Calculated properties

VTaTi₂Si₄ (Pmmm) was studied in PBEsol, where its lattice constant a equals 3.483 Å, its lattice constant b equals 4.321 Å, its lattice constant c equals 7.483 Å, its density equals 6.489 g/cm³, its mean distance to the nearest neighbour equals 2.536 Å and its shortest distance from Ta to its first shell of neighbours equals 2.613 Å.
Within PBE, Ta2Nb3N5 (R-3m) (at 5 GPa) is found to have a lattice constant a of 3.112 Å, a lattice constant c of 38.05 Å, a density of 11.09 g/cm³, a mean distance to the nearest neighbour of 2.189 Å, a shortest distance from Nb to its first shell of neighbours of 2.206 Å and a longest distance from Nb to its first shell of neighbours of 2.226 Å.
Within PBEsol, Ga₂CuAuO₄ (P6̄m2) (external pressure of 9 GPa) is found to have a lattice constant a of 2.926 Å, a lattice constant c of 11.78 Å, a density of 8.823 g/cm³ and a mean distance to the nearest neighbour of 1.922 Å.
In₄AuPt (R3̄m) (biaxially strained by +0.75% in the (0001) plane) was studied in PBEsol, where its lattice constant a equals 4.590 Å, its lattice constant c equals 22.18 Å, its density equals 10.48 g/cm³, its mean distance to the nearest neighbour equals 2.760 Å, its shortest distance from Pt to its first shell of neighbours equals 2.725 Å and its longest distance from Pt to its first shell of neighbours equals 2.781 Å.